GGA-PBEsol gives Bh CoPt [P-6m2, #187] (8 GPa) an a of 2.655 Å, a unit-cell parameter c of 4.160 Å, a crystal density of 16.61 g/cc, a mean nearest-neighbour (NN) spacing of 2.584 Å, a shortest Co–neighbor distance in the first coordination shell of 2.584 Å and a d_max from Co to its first coordination shell of 2.655 Å. As measured, CoPt (P4/mmm) at ambient pressure has a density of 15.5 g/cm³ (equiatomic permanent-magnet alloy).
GGA-PBE predicts that GePd6Si2 [P-62m, #189] has an a of 6.612 Å, a unit-cell parameter c of 3.520 Å, a crystal density of 9.561 g/cc and a mean nearest-neighbour (NN) spacing of 2.498 Å.
r²SCAN gives AgGaMg2Se4 [Pmn21, #31] (biaxial ε_∥ = +2.4%, (010) plane) an a of 8.658 Å, a lattice parameter b of 6.926 Å, a unit-cell parameter c of 6.983 Å, a crystal density of 4.300 g/cc, a mean nearest-neighbour (NN) spacing of 2.496 Å and a shortest Mg–neighbor distance in the first coordination shell of 2.581 Å.
GGA-PBE predicts that ZrTaNb4N6 [P3m1] (at 10 GPa) has an a of 3.117 Å, a unit-cell parameter c of 15.20 Å, a crystal density of 9.453 g/cc, a mean nearest-neighbour (NN) spacing of 2.189 Å, a shortest Zr–neighbor distance in the first coordination shell of 2.242 Å and a d_max from Zr to its first coordination shell of 2.264 Å.